{"formula": "Si", "case": "Li interstitial, ground-state configuration along the migration path", "xc": "HSE06", "remark": "the same calculation in r2SCAN missed its lab check", "isotropic principal value of the elastic dipole (positive if it expands the crystal) (charge +1, Fermi level at the valence band top) [eV]": 3.8}
{"formula": "rock-salt CTa", "case": "Si dopant on a C site", "xc": "r2SCAN", "remark": "not checked against measurements", "isotropic principal value of the elastic dipole (positive if it expands the crystal) [eV]": 23.0}
{"formula": "AlAs", "case": "As vacancy, lowest-energy configuration for each charge state", "xc": "r2SCAN", "remark": "not checked against measurements", "isotropic principal value of the elastic dipole (positive if it expands the crystal) (charge +3, Fermi level at the valence band top) [eV]": 9.0}
{"formula": "rock-salt CTi", "sg": "Fm-3m", "case": "C vacancy", "xc": "r2SCAN", "remark": "not checked against measurements", "isotropic principal value of the elastic dipole (positive if it expands the crystal) [eV]": 1.1}
{"formula": "B2 AlNi", "sg": "Pm-3m", "case": "S dopant on an Al site", "xc": "r2SCAN", "remark": "not checked against measurements", "isotropic principal value of the elastic dipole (positive if it expands the crystal) [eV]": 1.1}
{"formula": "MgO", "case": "Ag dopant on a Mg site, lowest-energy configuration for each charge state", "xc": "HSE06", "remark": "not checked against measurements", "isotropic principal value of the elastic dipole (positive if it expands the crystal) (charge -1, Fermi level at the valence band top) [eV]": 12.5}
{"formula": "Cu", "sg": "Fm-3m", "case": "Ru on Cu's site", "xc": "RPBE", "remark": "the same calculation in PBEsol missed its lab check", "isotropic principal value of the elastic dipole (positive if it expands the crystal) [eV]": 1.9}
{"formula": "B2 AlRu", "sg": "Pm-3m", "case": "Ru antisite on the Al site", "xc": "RPBE", "remark": "not checked against measurements", "isotropic principal value of the elastic dipole (positive if it expands the crystal) [eV]": 2.6}
{"formula": "zinc-blende Si₀.₅Ge₀.₅", "case": "P dopant on a Si site, ordered alloy, lowest-energy configuration for each charge state", "xc": "HSE06", "remark": "the same atoms are lower as another defect; not checked against measurements", "isotropic principal value of the elastic dipole (positive if it expands the crystal) (charge +1, Fermi level at the valence band top) [eV]": -0.5}
{"formula": "rock-salt NZr", "case": "H interstitial, ground-state configuration along the migration path", "xc": "RPBE", "remark": "not checked against measurements", "isotropic principal value of the elastic dipole (positive if it expands the crystal) [eV]": 4.6}
{"formula": "Ni", "case": "Mg at a substitutional site", "xc": "PBEsol", "remark": "the same calculation in RPBE missed its lab check", "isotropic principal value of the elastic dipole (positive if it expands the crystal) [eV]": 6.2}
{"formula": "cubic NiSi₂", "sg": "Fm-3m", "case": "Ni antisite on the Si site", "xc": "r2SCAN", "remark": "not checked against measurements", "isotropic principal value of the elastic dipole (positive if it expands the crystal) [eV]": -7.6}
{"formula": "c-AsB", "case": "As antisite on the B site, lowest-energy configuration for each charge state", "xc": "DD-r2SCAN", "remark": "not checked against measurements", "isotropic principal value of the elastic dipole (positive if it expands the crystal) (charge 0) [eV]": 16.3}
{"formula": "Ag", "case": "W at a substitutional site", "xc": "RPBE", "remark": "the same calculation in PBEsol missed its lab check", "isotropic principal value of the elastic dipole (positive if it expands the crystal) [eV]": -1.2}
{"formula": "AsGa", "case": "O interstitial, lowest-energy configuration for each charge state", "xc": "HSE06", "isotropic principal value of the elastic dipole (positive if it expands the crystal) (charge -2, Fermi level at the valence band top) [eV]": 3.5}
{"formula": "Mo", "case": "Al at a substitutional site", "xc": "RPBE", "remark": "the same calculation in PBEsol missed its lab check", "isotropic principal value of the elastic dipole (positive if it expands the crystal) [eV]": -1.9}
{"formula": "fluorite-type CoSi₂", "case": "Ga dopant on a Co site", "xc": "RPBE", "remark": "not checked against measurements", "isotropic principal value of the elastic dipole (positive if it expands the crystal) [eV]": 11.3}
{"formula": "3C-CSi", "case": "Se dopant on a C site, lowest-energy configuration for each charge state", "xc": "r2SCAN", "remark": "not checked against measurements", "isotropic principal value of the elastic dipole (positive if it expands the crystal) (charge +2, Fermi level at the valence band top) [eV]": 19.4}
{"formula": "zinc-blende InP", "sg": "F-43m", "case": "Si on In's site, in its lowest form at each charge", "xc": "DD-r2SCAN", "isotropic principal value of the elastic dipole (positive if it expands the crystal) (charge +1, Fermi level at the valence band top) [eV]": -6.9}
{"formula": "bcc Fe", "case": "Cu at a substitutional site", "xc": "PBEsol", "remark": "the same calculation in RPBE missed its lab check", "isotropic principal value of the elastic dipole (positive if it expands the crystal) [eV]": 0.7}
{"formula": "cubic BN", "sg": "F-43m", "case": "B vacancy, lowest-energy configuration for each charge state", "xc": "r2SCAN", "remark": "not checked against measurements", "isotropic principal value of the elastic dipole (positive if it expands the crystal) (charge 0) [eV]": 3.3}
{"formula": "Au", "case": "Si at a substitutional site", "xc": "r2SCAN", "remark": "the same calculation in PBEsol missed its lab check", "isotropic principal value of the elastic dipole (positive if it expands the crystal) [eV]": -2.1}
{"formula": "Co", "sg": "Fm-3m", "case": "vanadium (V, which isn't a vacancy) on Co's site", "xc": "RPBE", "remark": "this method missed its lab check", "isotropic principal value of the elastic dipole (positive if it expands the crystal) [eV]": 1.4}
{"formula": "Al", "case": "Ag at a substitutional site", "xc": "r2SCAN", "remark": "the same calculation in PBEsol missed its lab check", "isotropic principal value of the elastic dipole (positive if it expands the crystal) [eV]": 1.0}
{"formula": "diamond-cubic Ge", "sg": "Fd-3m", "case": "Mn on Ge's site, in its lowest form at each charge", "xc": "HSE06", "isotropic principal value of the elastic dipole (positive if it expands the crystal) (charge -2, Fermi level at the valence band top) [eV]": 4.2}
{"formula": "NTi", "case": "Mo dopant on a Ti site", "xc": "RPBE", "remark": "not checked against measurements", "isotropic principal value of the elastic dipole (positive if it expands the crystal) [eV]": 1.6}
{"formula": "cubic Ta", "sg": "Im-3m", "case": "Al at a substitutional site", "xc": "r2SCAN", "remark": "the same calculation in PBEsol missed its lab check", "isotropic principal value of the elastic dipole (positive if it expands the crystal) [eV]": -2.6}
{"formula": "L12 Al₃Sc", "case": "Al antisite on the Sc site", "xc": "RPBE", "remark": "not checked against measurements", "isotropic principal value of the elastic dipole (positive if it expands the crystal) [eV]": 0.1}
{"formula": "zinc-blende GaP", "sg": "F-43m", "case": "Si on Ga's site, in its lowest form at each charge", "xc": "DD-r2SCAN", "remark": "not checked against measurements", "isotropic principal value of the elastic dipole (positive if it expands the crystal) (charge +1, Fermi level at the valence band top) [eV]": -1.6}
{"formula": "Pt", "case": "Zn at a substitutional site", "xc": "RPBE", "remark": "the same calculation in PBEsol missed its lab check", "isotropic principal value of the elastic dipole (positive if it expands the crystal) [eV]": -2.4}
{"formula": "cubic C", "sg": "Fd-3m", "case": "Zn interstitial, ground-state configuration along the migration path", "xc": "r2SCAN", "remark": "this method missed its lab check", "isotropic principal value of the elastic dipole (positive if it expands the crystal) (charge +2, Fermi level at the valence band top) [eV]": 45.9}